Calculated properties

compound, case, functional, remark, lower bound on log10 of the ratio of the uptake rate on bare Si to that on dried SiO2 at 400 °C, lower bound on log10 of the ratio of the uptake rate on bare Si to that on dried SiO2 at 500 °C, lower bound on log10 of the ratio of the uptake rate on bare Si to that on dried SiO2 at 600 °C, "log10 uptake rate ratio (bare Si over dried SiO2, 400 °C, upper bound)", "log10 uptake rate ratio (bare Si over dried SiO2, 500 °C, upper bound)", "log10 uptake rate ratio (bare Si over dried SiO2, 600 °C, upper bound)"
"bare Si(100), with buckled dimers (p(2×2)) versus dried amorphous SiO2, with strained, exposed Si and 1.4 free OH per nm²", "initial uptake of (tert-butyl)phosphine with no inhibitor, precursor at 10 Pa", transition-state theory on HSE06-D3(BJ)//r2SCAN+rVV10 (no better than guessing on published processes), "r2SCAN+rVV10 missed its lab check on sticking probabilities; first steps on ideal surfaces, not a film's selectivity; one patch of a glass that a learned potential made; the limits are for a further step that takes 1 s or no time; the slab has a lower form; this approach missed its lab check on selectivity; uptake on bare Si may be too low", 1.8, 0.1, -1.0, 6.6, 8.2, 9.2